| Compound | Symmetry | Case | Theory | Result |
|---|---|---|---|---|
| Cu2NiSi(401) slab | Cmce | no spin | DFT-r2SCAN | workfunction 4.71 eV |
| ScNi3B2 | P6/mmm | - | DFT-r2SCAN | bulk modulus K 219 GPa |
| CsSc4FeOsTe2 | P4/mmm | - | DFT-r2SCAN | cell volume per atom 27.0 Å³ per atom |
| Bi2BeV2O9 | Cmc21 | - | r2SCAN+rVV10 | bulk modulus K 60 GPa |
| NaLiLa6Co4Zn2B4 | P4mm | - | r2SCAN+rVV10 | cell volume per atom 20.7 Å³ per atom |
| Tl2Ge2O5 | C2 | carriers: electrons | DFT-HSE06 | HSE06 minimum same-k energy spacing from the lowest conduction band to the next near the conduction band minimum (up to 5 eV) 0.87 eV |
| Cs2BaSn2O6 | I4/mmm | - | DFT-r2SCAN | bulk modulus K 54 GPa |
| Sc3CrO6(11-23) slab | R-3 | - | DFT-r2SCAN | γ_surf 1.51 J m⁻² |
| Ag3Nb4O12 | P-1 | - | DFT-r2SCAN | bulk modulus K 96 GPa |
| La3YRu6Os2 | R-3m | - | DFT-r2SCAN | cell volume per atom 18.7 Å³ per atom |
| MoNi14Si | P4/mmm | - | DFT-r2SCAN | cell volume per atom 10.8 Å³ per atom |
| Rh2Pt4Si3(001) slab | I4/mmm | - | the study of adsorption in HSE06 (starting from r2SCAN's structures) | ΔE_H* (HSE06) -0.47 eV; ΔE_S* (HSE06) -0.86 eV; difference in adsorption energies (H minus S) at the HSE06 level 0.39 eV |